Calculated properties

Task: estimate the r2SCAN with HSE06 band edges result for Pb vacancy in Pb3GeO5 (P21) (site 2a at 0.01 0 0.02, in the growth that favours it most) (remark: further charges may be stable).
Answer: formation energy with Fermi level in mid gap 1.23 eV

Q: What does r2SCAN with HSE06 band edges give for Cu on Sn's site in Cu2CdSnS4 (Pmn21)?
A: The transition level above valence band (0/-1) is 0.02 eV and the transition level below conduction band (0/-1) is 1.11 eV.

Q: What does r2SCAN meta-GGA give for the (001) surface of Mo8P5 (Pm) (ending in Mo over Mo and P and, on the other side, ending in P over Mo)?
A: The mean surface energy is 2.02 J/m² and the mean tensile surface stress averaged over directions is 1.6 N/m.

Task: estimate the r2SCAN meta-GGA result for a neutral missing yttrium atom (VY) in orthorhombic ZnY₃N (Pnma) (lattice site 8d, (x, y, z) = (0.24, 0.04, 0.74), μ_Y at the Y-rich limit).
Answer: unrelaxed formation energy 3.67 eV